Calculated properties

[HSE06] Pb₂ZrTiO₆ (R3m), Re on the Pb site, on the 3a site with 9 O neighbours at a mean 2.77 Å (remark: this charge state isn't settled): distance between Re and its nearest neighbor O in the +4 charge state = 1.66 Å, Re displacement from the ideal lattice site, charge state +4 = 1.01 Å, distance between Re and its nearest neighbor O in the +3 charge state = 1.65 Å, Re displacement from the ideal lattice site, charge state +3 = 1.03 Å, distance between Re and its nearest neighbor O in the 0 charge state = 2.01 Å, Re displacement from the ideal lattice site, charge state 0 = 1.41 Å
[DD-RSH-CAM] ordered Hf₀.₅Zr₀.₅O₂ (P2₁), Re on the Zr site, an ordered alloy: distance between Re and its nearest neighbor O in the -5 charge state = 2.03 Å, Re displacement from the ideal lattice site, charge state -5 = 1.01 Å
[r²SCAN] zircon (ZrSiO₄), Re on the Zr site: distance between Re and its nearest neighbor O in the +3 charge state = 1.95 Å, Re displacement from the ideal lattice site, charge state +3 = 0.01 Å, distance between Re and its nearest neighbor O in the +2 charge state = 2.02 Å, Re displacement from the ideal lattice site, charge state +2 = 0.01 Å, distance between Re and its nearest neighbor O in the 0 charge state = 2.04 Å, Re displacement from the ideal lattice site, charge state 0 = 0.33 Å
[r²SCAN] monoclinic HfO2 (P21/c), Re on Hf's site: distance between Re and its nearest neighbor O in the -4 charge state = 2.04 Å, Re displacement from the ideal lattice site, charge state -4 = 0.53 Å, distance between Re and its nearest neighbor O in the -5 charge state = 2.10 Å, Re displacement from the ideal lattice site, charge state -5 = 0.60 Å
[HSE06] cubic perovskite SrTiO₃, Re on the Ti site (remark: this charge state isn't settled): distance between Re and its nearest neighbor O in the +3 charge state = 1.86 Å, Re displacement from the ideal lattice site, charge state +3 = 0.00 Å, distance between Re and its nearest neighbor O in the +2 charge state = 1.84 Å, Re displacement from the ideal lattice site, charge state +2 = 0.00 Å, distance between Re and its nearest neighbor O in the +1 charge state = 1.92 Å, Re displacement from the ideal lattice site, charge state +1 = 0.00 Å
[HSE06] α-TeO₂, Re on the Te site (remark: this charge state isn't settled): distance between Re and its nearest neighbor O in the 0 charge state = 1.86 Å, Re displacement from the ideal lattice site, charge state 0 = 0.22 Å, distance between Re and its nearest neighbor O in the -1 charge state = 1.70 Å, Re displacement from the ideal lattice site, charge state -1 = 0.47 Å, distance between Re and its nearest neighbor O in the -3 charge state = 1.71 Å, Re displacement from the ideal lattice site, charge state -3 = 0.57 Å